First-principles data

* polar orthorhombic (Pca21) Hf0.5Zr0.5O2 with Gd on 6.25% of the cation sites, Ge on 3.12% of the cation sites and compensating vacancies on 1.56% of the O sites, stress-free, one quasi-random Zr15Hf14Gd2GeO63 cell, single domain, axis 1 the long one and 3 along the polarization as counted from fluorite: HSE06 hybrid DFT (remark: not checked against measurements) elastic constant C44 75 GPa, elastic constant C55 64 GPa, elastic constant C66 104 GPa
* polar Pca2₁ phase of HfO₂ with 6.25 cat.% Ba and 12.5 cat.% Ta, zero external stress, one Hf₂₆Ta₄Ba₂O₆₄ SQS supercell, one domain, index 1 for the long axis and 3 for the polar axis, pointing along P relative to fluorite: DFT (PBEsol) (remark: not checked against measurements) elastic constant C44 85 GPa, elastic constant C55 78 GPa, elastic constant C66 107 GPa
* polar Pca2₁ phase of HfO₂ with 12.5 cat.% Sc and 6.25 cat.% W, zero external stress, one Hf₂₆Sc₄W₂O₆₄ SQS supercell, one domain, index 1 for the long axis and 3 for the polar axis, pointing along P relative to fluorite: r2SCAN meta-GGA (remark: not checked against measurements) elastic constant C44 90 GPa, elastic constant C55 77 GPa, elastic constant C66 119 GPa
* polar Pca2₁ Hf₀.₅Zr₀.₅O₂ with anion-site N at 3.12% and charge-compensating O vacancies at 1.56% of the O sites, (111) layer strained biaxially by +2%, random alloy modelled by a single Hf₁₆Zr₁₆O₆₁N₂ SQS, no domain walls, long axis as 1 and polarization direction as 3, fluorite taken as the nonpolar reference: DFT (PBEsol) (remark: not checked against measurements) elastic constant C44 76 GPa, elastic constant C55 65 GPa, elastic constant C66 101 GPa